[GLLB-SC] C4Cl3CoO4Si [R3, no. 146]: calculated band-gap energy = 5.9 eV